formula & space group & theory & remark & result \\
\hline
trigonal Sn₃N₄ (tin nitride) & P31c, no. 159 & DFT (PBEsol) & doubtful: the gap is so narrow that the bands may be inverted & direction-averaged hole mass m_h (harmonic mean) 1.491 m_0 \\
rhombohedral V₂MnCoP₂ (vanadium manganese cobalt phosphide) & R3m, no. 160 & PBE+U & - & V/N 12.9 Å^3/atom \\